DFT results

| formula | space group | system | functional | D(E) averaged from about 0.2 eV below to about 0.2 eV above E_F [states/eV per atom] | mean carrier speed at the Fermi energy [10⁵ m/s] | strain energy [meV/atom] | ⟨σ_∥⟩ (tension positive) [GPa] |
|---|---|---|---|---|---|---|---|
| V2Mn | I4/mmm, #139 | -1% biaxial strain in the (110) plane | optB88-vdW | 0.505 | 5.188 | 2.792 | -3.661 |